DFT results

[HSE06 hybrid DFT] Ba₂LaBiO₆ (space group I4/m, No. 87): magnetic moment = 0.0 μB/atom
[r2SCAN+D3] AgHgSCl (space group Pbam, No. 55): magnetic moment = 0.0 μB/atom
[r2SCAN+rVV10] RbLu₂TaO₆ (space group Cm, No. 8): magnetic moment = 0.0 μB/atom
[r2SCAN+rVV10] SiP (space group C2/m, No. 12): magnetic moment = 0.0 μB/atom